formula  functional  remark  diffusion barrier for hopping along the lower step edge [eV]  Ea for step descent by hopping (initial state at the upper step edge) [eV]  interlayer diffusion barrier by the exchange (push-out) mechanism, from the upper step edge [eV]
isolated In adatom at the B-type step (triangular microfacet) on Zn(0001)  PBEsol  the same calculation in r2SCAN+rVV10 missed its lab check on barriers  0.069  0.215  0.193